clean W(110), reaction C8H20NSi* → CH2* + C7H18NSi* at a full inhibitor layer of (tert-butyl)(dimethylamino)dimethylsilane (bound by SiMe2(tBu)(NMe2) → SiC8H20N* + ½ H2; 2.0 per nm²), 1.48 nm² cell | rev-vdW-DF2//r2SCAN+rVV10 (remark: r2SCAN+rVV10 missed its lab check on layers' densities and losses; the products may lie far above their lowest places) | reaction energy to the adsorbed products: 0.06 eV
clean Ru(0001), TiBr4 adsorbed on a full inhibitor layer of aniline (bound by aniline → C6H6N* + ½ H2; 1.9 per nm²), 1.57 nm² cell, gas at 10 Pa | transition-state theory on r2SCAN+rVV10 (remark: not checked against measurements; with estimated vibrations) | lg θ_eq for molecular adsorption at 400 °C, with no reactions considered: -2.3